Within r2SCAN with spin–orbit coupling, MgSO₃·6H₂O (R3) is found to have a valence spin splitting of 0.00 meV and a conduction spin splitting of 0.00 meV.